{"formula": "bare InAs(110) facet", "case": "reaction AlMe3 → AlMe2* + Me* (dissociative adsorption), 1.57 nm² cell", "xc": "r²SCAN+rVV10", "formed Al-As bond length in the final state (FS) [angstrom]": 2.41, "formed C-In bond length in the final state (FS) [angstrom]": 2.17}